Calculated properties

Crystal; System; Theory; Remark; Formation energy (charge +1) [eV]; Formation energy (charge 0) [eV]; Formation energy (charge -1) [eV]
N-for-O substitution in amorphous Ga-Zn oxide with 1 Ga to every 1 Zn; O position with first-shell Ga at 1.80, 1.83 Å and Zn at 1.95 Å in the undefected host, EF at the CB minimum, (1/2)N₂ and (1/2)O₂ as energy references; HSE06 (relaxed in HSE06); "a learned potential made the glass; not checked against measurements, and a related check on crystals missed; one site in one model"; 5.98; 4.60; 3.79